LAK on r2SCAN geometries predicts that an O atom (neighbours Ga at 1.85 Å (which has 3 O), Ga at 1.88 Å (4 O), In at 2.16 Å (5 O); 3.07 Å from the defect) at an O vacancy (charge +1; the missing O was bonded to 1 In and 2 Ga; nearest metals Ga at 1.9 Å, In at 2.2 Å, Ga at 2.6 Å, Zn at 3.2 Å and Zn at 3.3 Å) in amorphous InGaZnO4 of low density (4.75 g/cm³) (remark: not checked against measurements; a learned potential made the glass; this form is never the stable one in HSE06) has an isotropic ¹⁷O hyperfine coupling of -63.3 MHz, a principal ¹⁷O hyperfine value (smallest in size) of -54.7 MHz, a principal ¹⁷O hyperfine value (middle in size) of -54.9 MHz and a principal ¹⁷O hyperfine value (largest in size) of -80.3 MHz. LAK on r2SCAN geometries gives an O atom (neighbours Ga at 1.94 Å (which has 3 O), Zn at 2.00 Å (4 O), Zn at 2.01 Å (4 O), In at 2.25 Å (6 O); 2.6 Å from the defect) at an O vacancy (charge +1; the missing O was bonded to 1 Ga and 3 Zn; nearest metals Ga at 1.7 Å, Zn at 2.1 Å, Zn at 2.4 Å, Zn at 2.7 Å and Zn at 3.3 Å) in amorphous InGaZnO_x (In/Ga/Zn molar ratio 1/3/6) (remark: not checked against measurements; a learned potential made the glass; this form is never the stable one in HSE06) an isotropic ¹⁷O hyperfine coupling of -119 MHz, a principal ¹⁷O hyperfine value (smallest in size) of -106 MHz, a principal ¹⁷O hyperfine value (middle in size) of -106 MHz and a principal ¹⁷O hyperfine value (largest in size) of -145 MHz. r²SCAN gives an O atom (neighbours Ga at 1.86 Å (which has 4 O), Ga at 1.92 Å (4 O), Zn at 2.15 Å (4 O), In at 2.39 Å (5 O); 3.26 Å from the defect) at an O vacancy (charge +1; the missing O was bonded to 1 In, 1 Ga and 1 Zn; nearest metals Ga at 1.9 Å, Zn at 2.0 Å, In at 2.6 Å, In at 3.1 Å and Ga at 3.4 Å) in amorphous InGaZnO_x (In/Ga/Zn molar ratio 1/2/1) (remark: not checked against measurements; a learned potential made the glass; this form is never the stable one in HSE06) an isotropic ¹⁷O hyperfine coupling of -63.8 MHz, a principal ¹⁷O hyperfine value (smallest in size) of -55.2 MHz, a principal ¹⁷O hyperfine value (middle in size) of -55.4 MHz and a principal ¹⁷O hyperfine value (largest in size) of -80.9 MHz. LAK on r2SCAN geometries predicts that an O atom (neighbours Ga at 1.83 Å (which has 4 O), Zn at 2.07 Å (4 O), Zn at 2.07 Å (4 O), Zn at 2.08 Å (3 O); 3.25 Å from the defect) at an O vacancy (charge +1; the missing O was bonded to 2 Ga and 1 Zn; nearest metals Ga at 1.5 Å, Ga at 2.0 Å, Zn at 2.1 Å, Ga at 3.3 Å and Ga at 3.4 Å) in amorphous Ga-Zn-O with Ga:Zn = 1:1 (remark: not checked against measurements; a learned potential made the glass; this form is never the stable one in HSE06) has an isotropic ¹⁷O hyperfine coupling of -36.2 MHz, a principal ¹⁷O hyperfine value (smallest in size) of -26.4 MHz, a principal ¹⁷O hyperfine value (middle in size) of -26.8 MHz and a principal ¹⁷O hyperfine value (largest in size) of -55.5 MHz.